{"formula": "diamond cubic Si", "sg": "Fd-3m", "case": "Au on Si's site next to interstitial F, charge +1, spin 1/2, about Cs symmetry, nucleus: Si with 4 Si at 2.34 to 2.37 Å, 5.6 Å from the atom with the most spin", "xc": "DD-PBE0 on HSE06 geometries", "net unpaired spin inside the atomic Voronoi polyhedron [electrons]": 0.009}